Calculated properties

At the r²SCAN level, the cerium yttrium rhodium phosphide Ce₃YRh₄P₄ (C2) shows an average distance between Y and its 12 nearest neighbours of 3.073 Å and an average distance between Ce and its 12 nearest neighbours of 3.079 Å.